{"formula": "gas-phase dissociation Y(OH)(OEt)2 → Y(OH)(OEt) + OEt", "xc": "ωB97M-V//ωB97X-D3(BJ)", "remark": "not checked against measurements; a structure keeps a stray imaginary mode", "bond dissociation energy at 0 K [eV]": 4.74}
{"formula": "amorphous Ga-Zn oxide (Ga:Zn = 1:2)", "case": "84 O atoms, defect-free, quenched sample 6", "xc": "r²SCAN", "remark": "not checked against measurements; a learned potential made the glass", "standard deviation over atoms of the initial-state O 1s shift [eV]": 0.38, "lowest initial-state O 1s binding-energy shift (relative to their mean) [eV]": -0.70, "highest initial-state O 1s binding-energy shift (relative to their mean) [eV]": 0.89}